DFT results

| Crystal | Method | Remark | Result |
|---|---|---|---|
| single Fe atom on unsupported graphene with a six-carbon hole (one ring) functionalized with H, one per rim atom on all 6 rim atoms | HSE06+rVV10 on r²SCAN+rVV10 geometries | not checked against measurements; a lower path may be missing | cross-layer diffusion barrier starting at the landing site 1.41 eV |
| one Pd atom on free-standing monolayer h-BN with a single B vacancy, at 2% biaxial tension | RPBE on r²SCAN+rVV10 geometries | not checked against measurements; leaving the opening costs more | cross-layer diffusion barrier starting at the landing site 1.44 eV |
| one Zn atom on free-standing monolayer 1H-MoS2 with Re in place of one Mo | rev-vdW-DF2 on r²SCAN+rVV10 geometries | not checked against measurements | cross-layer diffusion barrier starting at the landing site 4.56 eV |
| one Co atom on unsupported monolayer h-BN with one missing N atom | rev-vdW-DF2 on r²SCAN+rVV10 geometries | not checked against measurements; leaving the opening costs more | activation energy for passing through the sheet from above, starting from the landing site 3.04 eV; through-sheet diffusion barrier from below, starting at the landing site 3.04 eV |
| single Al atom on free-standing monolayer 1H-MoSe$_{2}$ with a V_MoSe3 vacancy complex (one Mo and three neighbouring Se, cut from the upper face) | rev-vdW-DF2 on r²SCAN+rVV10 geometries | not checked against measurements; leaving the opening costs more | activation energy for passing through the sheet from above, starting from the landing site 0.41 eV |
| one Hf atom on free-standing monolayer 1H-MoS2 with two S vacancies, one in each face and as close as they can be | r²SCAN+rVV10 | not checked against measurements | cross-layer diffusion barrier starting at the landing site 3.93 eV |
| isolated Ti atom on substrate-free 1H-WS$_{2}$ single layer with two side-by-side through-thickness S divacancies | r²SCAN+rVV10 | not checked against measurements; assumes that the spin changes freely; leaving the opening costs more | cross-layer diffusion barrier starting at the landing site 2.84 eV |
| one Ru atom on suspended single-layer 1H-WS$_{2}$ containing one W vacancy | r²SCAN+rVV10 | not checked against measurements; a trap on the path costs more to leave; leaving the opening costs more | cross-layer diffusion barrier starting at the landing site 0.14 eV |
| single Bi atom on suspended single-layer 1H-MoTe$_{2}$ with one V_Te in the top face | RPBE on r²SCAN+rVV10 geometries | not checked against measurements | activation energy for passing through the sheet from above, starting from the landing site 5.34 eV; through-sheet diffusion barrier from below, starting at the landing site 2.32 eV |
| one Ga atom on free-standing monolayer 1H-MoS2 with two neighbouring S vacancies in the upper face | RPBE on r²SCAN+rVV10 geometries | not checked against measurements | activation energy for passing through the sheet from above, starting from the landing site 3.88 eV; through-sheet diffusion barrier from below, starting at the landing site 3.70 eV |
| one Ni atom on a free-standing pristine HfSe$_{2}$ monolayer with the octahedral 1T structure | RPBE on r²SCAN+rVV10 geometries | not checked against measurements; may not be converged | cross-layer diffusion barrier starting at the landing site 1.68 eV |
| single Ru atom on free-standing monolayer 1H-WSe$_{2}$ with a V_WSe3 vacancy complex (one W and three neighbouring Se, cut from the upper face) | HSE06+rVV10 on r²SCAN+rVV10 geometries | not checked against measurements; assumes that the spin changes freely; leaving the opening costs more | activation energy for passing through the sheet from above, starting from the landing site 0.92 eV; through-sheet diffusion barrier from below, starting at the landing site 0.92 eV |
| single Ir atom on freestanding 1T-PtS$_{2}$ monolayer with one S vacancy in the top S layer | HSE06+rVV10 on r²SCAN+rVV10 geometries | not checked against measurements; from below, a trap on the path costs more to leave | activation energy for passing through the sheet from above, starting from the landing site 2.58 eV; through-sheet diffusion barrier from below, starting at the landing site 0.80 eV |
| one Al atom on free-standing monolayer 1T-PtSe2 with one Se vacancy in the upper face | r²SCAN+rVV10 | not checked against measurements; may not be converged; leaving the opening costs more | activation energy for passing through the sheet from above, starting from the landing site 2.63 eV; through-sheet diffusion barrier from below, starting at the landing site 0.04 eV |
| one Mo atom on a free-standing graphene membrane from which one C atom has been removed | r²SCAN+rVV10 | not checked against measurements; leaving the opening costs more | cross-layer diffusion barrier starting at the landing site 4.39 eV |
| single Cu atom on Se-deficient freestanding monolayer 1T-PtSe$_{2}$, with a closest pair of Se atoms removed from the top and bottom surfaces | rev-vdW-DF2 on r²SCAN+rVV10 geometries | not checked against measurements; may not be converged; leaving the opening costs more | cross-layer diffusion barrier starting at the landing site 0.99 eV |
| Pd on free-standing pristine 1L 1H-WSe$_{2}$ under +4% biaxial strain (tensile) | r²SCAN+rVV10 | not checked against measurements | cross-layer diffusion barrier starting at the landing site 2.21 eV |
| one Y atom on free-standing pristine monolayer 1H-MoSe2 | r²SCAN+rVV10 | not checked against measurements; assumes that the spin changes freely | cross-layer diffusion barrier starting at the landing site 1.80 eV |
| one Sb atom on free-standing monolayer 1H-WS2 with O in place of one S of the upper face | r²SCAN+rVV10 | not checked against measurements; assumes that the spin changes freely | activation energy for passing through the sheet from above, starting from the landing site 7.34 eV; through-sheet diffusion barrier from below, starting at the landing site 7.23 eV |
| isolated Cu atom on a suspended pristine GaS monolayer | r²SCAN+rVV10 | not checked against measurements; may not be converged | cross-layer diffusion barrier starting at the landing site 0.32 eV; E$_{b}$ for penetration through the sheet, from the most stable site 0.86 eV |
| one Sb atom on a free-standing pristine SnS$_{2}$ monolayer with the octahedral 1T structure | rev-vdW-DF2 on r²SCAN+rVV10 geometries | not checked against measurements | cross-layer diffusion barrier starting at the landing site 2.81 eV; E$_{b}$ for penetration through the sheet, from the most stable site 2.91 eV |
| one Cu atom on free-standing graphene with a single C vacancy | rev-vdW-DF2 on r²SCAN+rVV10 geometries | not checked against measurements; leaving the opening costs more | cross-layer diffusion barrier starting at the landing site 1.13 eV |
| single Cr atom on freestanding 1T-HfSe$_{2}$ monolayer with one Se vacancy in the top Se layer | r²SCAN+rVV10 | not checked against measurements; may not be converged; assumes that the spin changes freely | activation energy for passing through the sheet from above, starting from the landing site 1.37 eV; through-sheet diffusion barrier from below, starting at the landing site 0.72 eV |
| one Cu atom on an unsupported 1H-MoS$_{2}$ monolayer in which a single Mo is replaced with Nb | r²SCAN+rVV10 | not checked against measurements | cross-layer diffusion barrier starting at the landing site 4.81 eV |